NaRe2O6 (Fm-3m, No. 225) by DFT (r2SCAN) -> root-mean-square Fermi velocity 7.97 10⁵ m/s